hexagonal YThAl₆ (P6̄m2, #187); DFT-r2SCAN; R(450 nm) 63 %; R(550 nm) 71 %; R(633 nm) 65 %; R(650 nm) 65 %
Ti4MnRh5 (P4/mmm); DFT-r2SCAN; R(450 nm) 49 %; R(550 nm) 46 %; R(633 nm) 47 %; R(650 nm) 48 %
NiRh2InC (P4/mmm); DFT-r2SCAN; R(450 nm) 43 %; R(550 nm) 48 %; R(633 nm) 46 %; R(650 nm) 47 %
orthorhombic HfPd₃Pt₄ (Immm, #71); DFT-r2SCAN; R(450 nm) 55 %; R(550 nm) 65 %; R(633 nm) 64 %; R(650 nm) 64 %
tetragonal SrMg₂Cd₄ (I4/mmm, #139); DFT-r2SCAN; R(450 nm) 74 %; R(550 nm) 75 %; R(633 nm) 74 %; R(650 nm) 73 %
tetragonal LaNiCuP₂ (I4̄m2, #119); DFT-r2SCAN; R(450 nm) 43 %; R(550 nm) 40 %; R(633 nm) 45 %; R(650 nm) 47 %
SrCd2Ge2 (I4/mmm); DFT-r2SCAN; R(450 nm) 53 %; R(550 nm) 52 %; R(633 nm) 50 %; R(650 nm) 50 %
HfTiAl6 (P4/mmm); DFT-r2SCAN; R(450 nm) 50 %; R(550 nm) 48 %; R(633 nm) 45 %; R(650 nm) 47 %